First-principles data

[GGA-PBEsol] hafnium nitride Hf6N (No. 162): formation enthalpy = -0.58 eV/atom